Task: estimate the PBE+D3(BJ) result for a nanosheet of 2H-WSSe (1L nanosheet) (remark: doubtful).
Answer: electron affinity χ 3.2 eV

Q: What does PBE+D3 give for an ordered Sn0.25Si0.25Ge0.5(11-20) slab (space group #160) (d_slab = 4.1 Å, hydrogen termination)?
A: The electron affinity χ is 3.1 eV.